When PdNi₃(0 1 0) (space group No. 12) (5.2 Å thick) is calculated with HSE06 hybrid DFT (remark: doubtful: the cells may be in different spin or electronic states, so their differences needn't come from the stated change), the density of states within about 0.2 eV of the Fermi level is 0.253 states/eV per atom, the spin polarisation near the Fermi level is 5.38 % and the largest spin moment on one atom is 1.299 μB.

We ran HSE06 hybrid DFT on Ag₂BiO₃ (space group No. 7) and found that its formation energy is -0.48 eV per atom.

We ran DFT (PBEsol) on LaRhAl₂ (space group No. 63) and found that its formation energy is -0.77 eV per atom.

We ran HSE06 hybrid DFT on the point defect Cd_In in InCuFe₂Se₄ (space group No. 121) (sublattice concentration 1/4) (remark: doubtful) and found that its net spin moment of the cell is 0.000 μB and its largest spin moment on one atom is 3.507 μB.

We ran HSE06 hybrid DFT on Au₂Ag₇(101̄0) (space group No. 189) (13.7 Å thick) (remark: doubtful) and found that its work function is 4.40 eV.

We ran MS-B86bl on the point defect Zr_Ni[0] (5-fold site) in Zr₂PtNi₃Si₄ (space group No. 115) (simulation box of 40 atoms) and found that its density of states within about 0.4 eV of the Fermi level is 0.512 states/eV per atom.

We ran DFT-LDA on Al₆AsP₅ (space group No. 8) (remark: doubtful) and found that its mean electron effective mass is 0.31 electron masses.

When Hf₃AlN (space group No. 63) is calculated with r²SCAN+D3(BJ)-ATM, the formation energy is -1.07 eV per atom.